crystal  space group  theory  magnetic moment per atom [Bohr magnetons per atom]
hexagonal Sc3InN2  P6_3/mmc, hexagonal  DFT (r2SCAN)  0.00